At the PBEsol level, a neutral Be vacancy (VBe) (12-fold site) in Be<sub>12</sub>Mo in I4/mmm (Mo-rich limit, 52-atom supercell) shows a defect formation enthalpy ΔH<sub>f</sub> of 1.69 eV. At the LAK level, a neutral Ga antisite on the Os site (GaOs) in OsGa<sub>2</sub> in Fddd (Ga-rich limit, 36-atom supercell) (remark: doubtful: it includes the strain energy of another functional's geometry) shows a defect formation enthalpy ΔH<sub>f</sub> of 3.30 eV. According to MS2, a neutral Mg vacancy (VMg) in Mg<sub>2</sub>Pb<sub>3</sub>S<sub>4</sub>Se in C2/m (30-atom host supercell, chemical potentials taken from the elemental phases) (remark: doubtful: it includes the strain energy of another functional's geometry) has a defect formation enthalpy ΔH<sub>f</sub> of 3.83 eV. According to HSE06, a neutral Zn vacancy in Zn3InAlSe6 in R3 (33-atom cell, from the pure elements) has a defect formation enthalpy ΔH<sub>f</sub> of 2.61 eV. At the r2SCAN level, a neutral Zn vacancy (VZn) in ScZnRhO<sub>4</sub> in Imma (28-atom host supercell, chemical potentials taken from the elemental phases) shows a defect formation enthalpy ΔH<sub>f</sub> of 4.40 eV. At the PET-MAD-S 1.6 (machine-learned potential) level, neutral interstitial N (N<sub>i</sub>) in Pt<sub>2</sub>Pd<sub>9</sub>Cu in P4/mmm (48-atom host supercell, chemical potentials taken from the elemental phases) shows a defect formation enthalpy ΔH<sub>f</sub> of 1.54 eV. At the r2SCAN+rVV10 level, a neutral Ge vacancy (VGe) (next to 4 Ni and 4 Pt) in Pt<sub>3</sub>Ni<sub>3</sub>Ge<sub>4</sub> in Amm2 (30-atom host supercell, chemical potentials taken from the elemental phases) (remark: doubtful: it includes the strain energy of another functional's geometry) shows a defect formation enthalpy ΔH<sub>f</sub> of 1.89 eV. According to HSE06, a neutral In antisite on the Au site (InAu) (5-fold site) in Ca<sub>2</sub>Au<sub>3</sub>InAl<sub>4</sub> in P-4m2 (30-atom host supercell, chemical potentials taken from the elemental phases) (remark: doubtful: it includes the strain energy of another functional's geometry) has a defect formation enthalpy ΔH<sub>f</sub> of 1.38 eV. At the rVV10 level, a neutral Sb interstitial in Ge2BiSb3Te8 in Cm (42-atom cell, from the pure elements) shows a defect formation enthalpy ΔH<sub>f</sub> of 2.18 eV. At the PBEsol level, a neutral K vacancy (VK) in K<sub>2</sub>PdF<sub>4</sub> (potassium tetrafluoropalladate(II)) in P4/mmm (28-atom host supercell, chemical potentials taken from the elemental phases) shows a defect formation enthalpy ΔH<sub>f</sub> of 4.27 eV. At the HSE06+D3(BJ) level, a neutral Cl self-interstitial (Cl<sub>i</sub>) in RhTe<sub>6</sub>Cl<sub>3</sub> in R-3c (40-atom host supercell, chemical potentials taken from the elemental phases) (remark: doubtful: it includes the strain energy of another functional's geometry) shows a defect formation enthalpy ΔH<sub>f</sub> of 0.28 eV. According to HSE06, a neutral Ba vacancy (VBa) in BaAlSnH in P3m1 (36-atom host supercell, chemical potentials taken from the elemental phases) (remark: doubtful: it includes the strain energy of another functional's geometry) has a defect formation enthalpy ΔH<sub>f</sub> of 4.85 eV. At the HSE06 level, a neutral As antisite on the Al site (AsAl) (site 2 of 3) in Ga<sub>2</sub>Al<sub>3</sub>P<sub>4</sub>As in Imm2 (30-atom host supercell, chemical potentials taken from the elemental phases) (remark: doubtful: it includes the strain energy of another functional's geometry) shows a defect formation enthalpy ΔH<sub>f</sub> of 3.04 eV. At the LDA level, a neutral S antisite on the Te site (STe) (site 1 of 3) in WMo<sub>3</sub>S<sub>2</sub>Te<sub>6</sub> in Pmm2 (24-atom host supercell, chemical potentials taken from the elemental phases) (remark: doubtful: it includes the strain energy of another functional's geometry) shows a defect formation enthalpy ΔH<sub>f</sub> of -1.01 eV. According to PBEsol, a neutral Si vacancy (site 2 of 3) in Ba2Au2Al6Si3 in I4mm (26-atom cell, from the pure elements) has a defect formation enthalpy ΔH<sub>f</sub> of 1.02 eV. At the GAM level, a neutral Ge vacancy (VGe) in Zr<sub>4</sub>Co<sub>7</sub>Ge<sub>6</sub> in Im-3m (34-atom host supercell, chemical potentials taken from the elemental phases) (remark: doubtful: it includes the strain energy of another functional's geometry) shows a defect formation enthalpy ΔH<sub>f</sub> of 4.30 eV.